Calculated properties

1. C5H2F4N2 [P21/c]: r2SCAN+rVV10 electron mass (along b) 3.0 m_e, electron mass (along c) 4.5 m_e, electron mass (normal to the bc plane) 21 m_e